Simulation summary

crystal; space group; case; method; result
P4 S1 Y5; -; (100)-oriented film, thickness ≈ 9 Å, indexed as {310} in the underlying cubic cell, La substituted for the outermost Y; PBEsol; "average nearest-neighbor distance ⟨dNN⟩ 2.723 angstrom; thickness between the outermost atoms 8.137 angstrom; substituent–host NN distance in the slab 2.789 angstrom"
Mo3 S5 Se5 Ta2; Cm, No. 8; two-dimensional structure, 1-layer; r²SCAN+D3(BJ); "average nearest-neighbor distance ⟨dNN⟩ 2.468 angstrom; thickness between the outermost atoms 3.429 angstrom; length of lattice vector a 3.316 angstrom; b-axis lattice constant 28.67 angstrom"
NbRu2Fe; P4/mmm; (110) surface, 11.0 Å film; PBEsol; "average nearest-neighbor distance ⟨dNN⟩ 2.569 angstrom; slab thickness between the outermost nuclei 8.890 angstrom; minimum interatomic distance 2.492 angstrom"
MgZrRh; P4/nmm; (100) surface, 9.7 Å film; r²SCAN; "average nearest-neighbor distance ⟨dNN⟩ 2.700 angstrom; slab thickness between the outermost nuclei 8.363 angstrom; minimum interatomic distance 2.544 angstrom"
(110) As1 W1 surface; I41md, No. 109; film thickness 3.5 Å; r²SCAN; "average nearest-neighbor distance ⟨dNN⟩ 2.495 angstrom; slab thickness between the outermost nuclei 3.147 angstrom; minimum interatomic distance 2.478 angstrom"
In2Sn; C2/m; (001) surface, 13.0 Å film; r²SCAN; "average nearest-neighbor distance ⟨dNN⟩ 3.097 angstrom; slab thickness between the outermost nuclei 11.30 angstrom; minimum interatomic distance 3.055 angstrom"
Au8Ga3Sn2; C2/m; (100) surface, 20.0 Å film; r²SCAN; "average nearest-neighbor distance ⟨dNN⟩ 2.599 angstrom; slab thickness between the outermost nuclei 18.56 angstrom; minimum interatomic distance 2.532 angstrom"
Zr2FeSi2; C2/m; (010) surface, 7.7 Å film; r²SCAN; "average nearest-neighbor distance ⟨dNN⟩ 2.475 angstrom; slab thickness between the outermost nuclei 6.183 angstrom; minimum interatomic distance 2.301 angstrom"
(110) Al5 Co3 Ru2 surface; P4/mmm, No. 123; film thickness 8.2 Å; r²SCAN; "average nearest-neighbor distance ⟨dNN⟩ 2.452 angstrom; slab thickness between the outermost nuclei 6.297 angstrom; minimum interatomic distance 2.377 angstrom"
Ti3Ta2C4; C2/m; (001) surface, 13.0 Å film; r²SCAN; "average nearest-neighbor distance ⟨dNN⟩ 2.089 angstrom; slab thickness between the outermost nuclei 11.46 angstrom; minimum interatomic distance 2.017 angstrom"
(101) Ge1 Sb2 Ti5 surface; I4/mcm, No. 140; film thickness 11.5 Å; r²SCAN; "average nearest-neighbor distance ⟨dNN⟩ 2.668 angstrom; slab thickness between the outermost nuclei 10.20 angstrom; minimum interatomic distance 2.565 angstrom"
(001) Mo1 W2 surface; Cmcm, No. 63; film thickness 4.5 Å; r²SCAN; "average nearest-neighbor distance ⟨dNN⟩ 2.586 angstrom; slab thickness between the outermost nuclei 2.132 angstrom; minimum interatomic distance 2.585 angstrom"
(11-20) Ga1 Mg1 surface; P-6m2, No. 187; film thickness 7.9 Å; r²SCAN; "average nearest-neighbor distance ⟨dNN⟩ 2.722 angstrom; slab thickness between the outermost nuclei 5.993 angstrom; minimum interatomic distance 2.619 angstrom"
(010) Ba2 Cu2 Hf1 S5 surface; C2/m, No. 12; film thickness 5.8 Å; r²SCAN; "average nearest-neighbor distance ⟨dNN⟩ 2.446 angstrom; slab thickness between the outermost nuclei 4.538 angstrom; minimum interatomic distance 2.190 angstrom"
Nb2WRuO8; Cmmm; (010) surface, 6.9 Å film; r²SCAN; "average nearest-neighbor distance ⟨dNN⟩ 1.925 angstrom; slab thickness between the outermost nuclei 6.716 angstrom; minimum interatomic distance 1.792 angstrom"
(110) Ca1 F4 Mg1 surface; C2/c, No. 15; film thickness 9.6 Å; HSE06; "average nearest-neighbor distance ⟨dNN⟩ 1.995 angstrom; slab thickness between the outermost nuclei 8.849 angstrom; minimum interatomic distance 1.922 angstrom"
(110) Al1 Cr4 surface; I4/m, No. 87; film thickness 9.0 Å; PBEsol; "average nearest-neighbor distance ⟨dNN⟩ 2.316 angstrom; slab thickness between the outermost nuclei 8.036 angstrom; minimum interatomic distance 2.117 angstrom"
(100) Pt1 Ru1 W2 surface; I4/mmm, No. 139; film thickness 7.8 Å; r²SCAN; "average nearest-neighbor distance ⟨dNN⟩ 2.643 angstrom; slab thickness between the outermost nuclei 5.803 angstrom; minimum interatomic distance 2.617 angstrom"
(010) Hg1 S3 Zn2 surface; Fdd2, No. 43; film thickness 11.7 Å; r²SCAN; "average nearest-neighbor distance ⟨dNN⟩ 2.330 angstrom; slab thickness between the outermost nuclei 10.12 angstrom; minimum interatomic distance 2.248 angstrom"
WMo2O8; P-3m1; sheet, 1 layer; r²SCAN+rVV10; "average nearest-neighbor distance ⟨dNN⟩ 1.788 angstrom; thickness between the outermost atoms 6.982 angstrom; length of lattice vector a 5.685 angstrom"
Hf4SnGe; P4/mcc; (101) surface, 4.2 Å film; r²SCAN; "average nearest-neighbor distance ⟨dNN⟩ 2.822 angstrom; slab thickness between the outermost nuclei 2.864 angstrom; minimum interatomic distance 2.722 angstrom"
Al1 Ga3 In4 S6 Se2; -; two-dimensional structure; r²SCAN; "average nearest-neighbor distance ⟨dNN⟩ 2.378 angstrom; thickness between the outermost atoms 5.029 angstrom; length of lattice vector a 7.532 angstrom; b-axis lattice constant 13.08 angstrom; mean interatomic distance between gallium and its 4 nearest neighbouring atoms 2.447 angstrom; mean interatomic distance between aluminum and its 4 nearest neighbouring atoms 2.396 angstrom"
(001) Ruddlesden-Popper Rb3Cd2Cl7 surface; -; film thickness 13.1 Å; HSE06; "average nearest-neighbor distance ⟨dNN⟩ 2.823 angstrom; slab thickness between the outermost nuclei 10.40 angstrom; minimum interatomic distance 2.542 angstrom"
(11-20) As2 Ti1 Zr1 surface; P-3m1, No. 164; film thickness 3.7 Å; PBEsol; "average nearest-neighbor distance ⟨dNN⟩ 2.532 angstrom; slab thickness between the outermost nuclei 2.609 angstrom; minimum interatomic distance 2.475 angstrom"
rutile CrO2; P42/mnm; (100) surface, 4.4 Å film; r²SCAN; "average nearest-neighbor distance ⟨dNN⟩ 1.801 angstrom; slab thickness between the outermost nuclei 3.880 angstrom; minimum interatomic distance 1.795 angstrom"
(11-20) P1 Rb1 Zn1 surface; P63/mmc, No. 194; film thickness 10.1 Å; HSE06; "average nearest-neighbor distance ⟨dNN⟩ 2.644 angstrom; slab thickness between the outermost nuclei 9.199 angstrom; minimum interatomic distance 2.204 angstrom"
(101) Hf1 Sb2 surface; I4/mcm, No. 140; film thickness 9.0 Å; r²SCAN; "average nearest-neighbor distance ⟨dNN⟩ 2.871 angstrom; slab thickness between the outermost nuclei 8.326 angstrom; minimum interatomic distance 2.816 angstrom"
Pt1 S1 Si1; -; (100)-oriented film, ≈9 Å thick, S → Te substitution at the outermost S sites; PBEsol; "average nearest-neighbor distance ⟨dNN⟩ 2.273 angstrom; thickness between the outermost atoms 8.201 angstrom; substituent–host NN distance in the slab 2.585 angstrom"
(010) Lu2 Pt1 surface; Pnma, No. 62; film thickness 4.6 Å; r²SCAN; "average nearest-neighbor distance ⟨dNN⟩ 2.698 angstrom; slab thickness between the outermost nuclei 2.640 angstrom; minimum interatomic distance 2.698 angstrom"
RuWO5; Pmma; (110) surface, 6.7 Å film; r²SCAN; "average nearest-neighbor distance ⟨dNN⟩ 1.792 angstrom; slab thickness between the outermost nuclei 6.088 angstrom; minimum interatomic distance 1.679 angstrom"
(101) scheelite GdNbO4 surface; -; film thickness 4.7 Å; PBEsol; "average nearest-neighbor distance ⟨dNN⟩ 1.950 angstrom; slab thickness between the outermost nuclei 3.645 angstrom; minimum interatomic distance 1.828 angstrom"
(010) Ge1 Ni1 Pt5 Si2 surface; Amm2, No. 38; film thickness 5.8 Å; r²SCAN; "average nearest-neighbor distance ⟨dNN⟩ 2.334 angstrom; slab thickness between the outermost nuclei 4.151 angstrom; minimum interatomic distance 2.282 angstrom"